DFT results

freestanding (101)-oriented tetragonal ZrO2 (P42/nmc) thin film with a thickness of 6 cation layers, (hkl) on the 3.6 × 3.6 × 5.2 Å cell, 2 H2O taken up per face, 2 Y replacing Zr plus 1 O vacancy per 45 Å² in-plane cell, dopants in the mid-film layers; LDA on r²SCAN+rVV10 geometries (remark: not checked against measurements); solution energy (taking up bixbyite Y2O3 and giving off monoclinic ZrO2): -0.194 eV per Y
freestanding (101)-oriented tetragonal Hf0.5Zr0.5O2 (P42/nmc) thin film with a thickness of 6 cation layers, indexed on a 3.6 × 3.6 × 5.2 Å cell, Hf and Zr in alternate planes, bare, doped with 1 Y for Hf and 1 interstitial H per 45 Å² cell, dopants in the middle layers; one-shot HSE06 on r²SCAN+rVV10 orbitals and geometries (remark: not checked against measurements; the doped film is only metastable); solution energy (taking up bixbyite Y2O3 and H2O and giving off monoclinic HfO2): 0.418 eV per Y
free-standing TiO2(110) thin film (rutile, P42/mnm, 6 cation layers), bare 2×1 supercell of 38 Å² with 1 Y substituting for Ti and 1 interstitial H, dopants in the surface cation layer; LDA on r²SCAN+rVV10 geometries (remark: not checked against measurements); solution energy (taking up bixbyite Y2O3 and H2O and giving off rutile TiO2): -0.298 eV per Y; change on doping in the vacuum-level step (face near the dopants minus far face): -1.21 eV